DFT results

| formula | symmetry | functional | formation enthalpy [eV per atom] |
|---|---|---|---|
| Hf6InBi | Pm-3 | r2SCAN | -0.10 |
| PtRuV$_{2}$ | Cmmm | SevenNet-0 (machine-learned potential) | -0.39 |